Simulation summary

## α-quartz SiO2(0001) with 9.7 geminal silanols per nm² after 6.3 OH per nm² were exchanged for F, one impact of a neutral 25 eV Ar atom, incident along the normal, on a line that passes 0.42 Å from F at the top and 1.70 Å from H 0.1 Å below the top, slab at 0 K, at the moment of the greatest force on the projectile
r2SCAN molecular dynamics results
remark: one trajectory, not a mean
net force on the projectile: 29.4 eV/Å
distance r from the incident particle to the nearest F atom: 1.57 Å
depth of the incident particle beneath the highest host atom (negative when above): -1.22 Å